Calculated properties

compound & symmetry & functional & result \\
\hline
GaRb$_{3}$F$_{6}$ & P2$_{1}$/c & r²SCAN shifted to the HSE06 gap & direct-transition absorption onset at α = 1 × 10⁴ cm⁻¹ 8.65 eV; theoretical E$_{onset}$ − E$_{g}$ 0.41 eV; direct-transition absorption onset at α = 10 × 10⁴ cm⁻¹ 9.17 eV; direct absorption coefficient at 589 nm 0.00 per μm; ideal solar conversion efficiency of a 0.5 micron thick PV cell without phonon-assisted absorption 0.0 % \\
Sn$_{4}$IrRh$_{3}$ & Pm & DFT-r2SCAN & unscreened plasma frequency 5.32 eV; Fermi velocity v$_{F}$ (rms) 7.17 ×10⁵ m/s; ρλ 13.2 ×10⁻¹⁶ Ω m²; smallest intraband plasma frequency 3.30 eV; maximum plasma frequency 6.37 eV; figure of merit ρλ along the optimal transport axis 9.41 ×10⁻¹⁶ Ω m² \\
V$_{2}$RbBr$_{8}$ & P$\bar{1}$ & r²SCAN+U+rVV10 & density of states at the Fermi level 0.46 per eV per atom \\
Cu$_{3}$Rb$_{7}$O$_{8}$ & P1 & DFT-r2SCAN & band gap E$_{g}$ neglecting spin-orbit coupling (r2SCAN) 1.40 eV \\
Ca3Cu3Ga8 & C2/m & DFT-r2SCAN & V/N 18 Å^3/atom \\
ZnRu$_{5}$Y$_{6}$ & Immm & DFT-r2SCAN & wavelength of the reflectance dip 440 nm; R at the reflectance dip 39 % \\
CeCo9Si4 & I4/mcm & DFT-r2SCAN & unscreened plasma frequency 1.96 eV; Fermi velocity v$_{F}$ (rms) 2.26 ×10⁵ m/s; ρλ 32.6 ×10⁻¹⁶ Ω m²; smallest intraband plasma frequency 1.87 eV; maximum plasma frequency 2.13 eV; figure of merit ρλ along the optimal transport axis 28.8 ×10⁻¹⁶ Ω m² \\
Zn$_{2}$Cu$_{15}$La$_{2}$ & R$\bar{3}$m & DFT-r2SCAN & V/N 14 Å^3/atom \\
IrNi$_{2}$Ge & P4/mmm & DFT-r2SCAN & Curie temperature 213 K; mean-field estimate of the ordering temperature 278 K; paramagnetic Curie temperature θ$_{p}$ 278 K; spin-wave bandwidth 628 meV \\
RbMoS$_{2}$O$_{8}$ & P$\bar{3}$ & DFT-HSE06 & theoretical min. direct gap 4.77 eV \\
Ga$_{7}$Ag$_{5}$ & C2/m & DFT-r2SCAN & Ag 4d PDOS per atom integrated over occupied states 9.8; centre of gravity of the occupied Ag 4d states with respect to the Fermi energy -5.19 eV; Ga 4s PDOS per atom integrated over occupied states 1.2; centre of gravity of the occupied Ga 4s states with respect to the Fermi energy -5.99 eV; Ga 4p PDOS per atom integrated over occupied states 2.1; centre of gravity of the occupied Ga 4p states with respect to the Fermi energy -3.92 eV \\
In$_{2}$ScY$_{2}$ & Immm & DFT-r2SCAN & EFG V$_{zz}$ (Y) 4.30 ×10²¹ V/m²; electric field gradient asymmetry η at the yttrium nucleus 0.44; EFG V$_{zz}$ (Sc) 4.17 ×10²¹ V/m²; electric field gradient asymmetry η at the scandium nucleus 0.50; modulus of the scandium nuclear quadrupole coupling e²Qq/h 22.2 MHz; highest Sc NQR frequency 4.64 MHz \\